slab model of the orthorhombic Pbcn Hf₀.₅Zr₀.₅O₂ (100) surface (free-standing, 5 cation layers), indices defined for lattice constants 4.9, 5.7, 5.2 Å, hafnium and zirconium occupying alternate planes, nothing adsorbed / PBEsol on r²SCAN+rVV10 geometries (remark: not checked against measurements; it may have no barrier to the lower form; only metastable) / surface energy (mean of both faces) 1.86 J/m2 / energy relative to the bulk monoclinic (P21/c) phase 834.3 meV per cation / magnitude of the difference between its faces' vacuum levels 0.00 eV
freestanding (110)-oriented film of SnO₂ in the α-PbO₂ structure (Pbcn, 2 cation layers thick), indexing cell: 4.7 × 5.7 × 5.2 Å, adsorbates: none / r²SCAN+rVV10 (remark: not checked against measurements) / surface energy (mean of both faces) 1.63 J/m2 / energy relative to the bulk rutile (P42/mnm) phase 1029.4 meV per cation / energy of the crystal that it was cut from relative to the bulk rutile (P42/mnm) phase 41.3 meV per cation / magnitude of the difference between its faces' vacuum levels 0.00 eV
slab model of the antipolar orthorhombic Pbca ZrO₂ (010) surface (free-standing, 6 cation layers), indices based on a 10.1 × 5.3 × 5.1 Å unit cell, +1.5% in-plane biaxial strain, no adsorbates / PBEsol on r²SCAN+rVV10 geometries (remark: not checked against measurements; it may have no barrier to the lower form; only metastable) / surface energy (mean of both faces, relative to the equally strained crystal) 1.44 J/m2 / energy relative to the bulk monoclinic (P21/c) phase without strain 460.6 meV per cation / magnitude of the difference between its faces' vacuum levels 0.00 eV
freestanding (110)-oriented film of GeO₂ in the α-PbO₂ structure (Pbcn, 8 cation layers thick), indexing cell: 4.3 × 5.3 × 4.8 Å, adsorbates: none / PBEsol on r²SCAN+rVV10 geometries (remark: not checked against measurements) / surface energy (mean of both faces) 1.30 J/m2 / energy relative to the bulk rutile (P42/mnm) phase 263.4 meV per cation / energy of the crystal that it was cut from relative to the bulk rutile (P42/mnm) phase 98.0 meV per cation / magnitude of the difference between its faces' vacuum levels 0.00 eV